Calculated properties

Calculations on CaZrZnGa (space group F-43m) with r2SCAN+SOC yield a density of states within about 0.2 eV of the Fermi level of 0.746 states/eV per atom.
With HSE06 hybrid DFT, we obtain for V2Rh3 (space group Immm) (at 4 GPa) a density of states within about 0.2 eV of the Fermi level of 0.670 states/eV per atom.
Calculations on TaPd2Ni (space group P4/mmm) (-3.6% biaxial strain in the (001) plane, other dimensions held) with vdW-DF2 yield a density of states within about 0.2 eV of the Fermi level of 1.760 states/eV per atom, a mean Fermi velocity of 1.656 10⁵ m/s, a spin polarisation near the Fermi level of 16.71 %, a largest spin moment on one atom of 0.211 μB, an energy relative to the unstrained cell of 52.79 meV/atom and a mean in-plane stress, positive in tension of -16.29 GPa.
Calculations on ordered Sn0.5Ge0.5 (space group P3m1, trigonal) (under 3 GPa) with SCAN yield a density of states within about 0.2 eV of the Fermi level of 0.134 states/eV per atom.
Calculations on ReSnS3Se (space group P3m1, trigonal) with vdW-DF3-opt1 yield a density of states within about 0.2 eV of the Fermi level of 0.428 states/eV per atom.
Calculations on Zn2NiSr (space group R3m, rhombohedral) with DFT-LDA yield a density of states within about 0.2 eV of the Fermi level of 0.552 states/eV per atom and a mean Fermi velocity of 5.597 10⁵ m/s.
With HSEsol, we obtain for YTaAs (space group I4/mmm) (+2.25% biaxial strain in the (001) plane, other dimensions held) (remark: doubtful: the k-mesh, or the interpolation on it, may be too coarse) a density of states within about 0.2 eV of the Fermi level of 0.519 states/eV per atom.
Calculations on AlSc3 (space group I4/mmm, tetragonal) with DFT-LDA yield a density of states within about 0.2 eV of the Fermi level of 1.319 states/eV per atom and a mean Fermi velocity of 2.072 10⁵ m/s.
Calculations on CsCl-type InRh (space group Pm-3m, cubic) (biaxially strained by -1% in the (001) plane) with DFT (PBEsol) yield a density of states within about 0.2 eV of the Fermi level of 0.462 states/eV per atom, a mean Fermi velocity of 4.926 10⁵ m/s, an energy relative to the unstrained cell of -1.996 meV/atom and a mean in-plane stress, positive in tension of 1.049 GPa.
Calculations on Ni2RhLu3 (space group P4/mmm, tetragonal) (in the Sc3RhNi2 lattice) with DFT (PBEsol) yield a density of states within about 0.2 eV of the Fermi level of 0.530 states/eV per atom.
Calculations on MgZrRu4 (space group F-43m) with LAK yield a density of states within about 0.2 eV of the Fermi level of 0.993 states/eV per atom.
Calculations on WTiS2Se2 (space group P-3m1, trigonal) (under 6 GPa) with SG4 yield a density of states within about 0.2 eV of the Fermi level of 0.320 states/eV per atom.